DFT (r2SCAN) gives ordered Hf$_{0.8}$Ti$_{0.2}$C(1 0 0) (I4/m) (14.4 Å thick film) (remark: doubtful) a DOS near E$_F$ (about ±0.2 eV) of 0.112 states/eV per atom.
r2SCAN+SOC gives Ta2Mo3 (R-3m) a DOS near E$_F$ (about ±0.2 eV) of 0.444 states/eV per atom.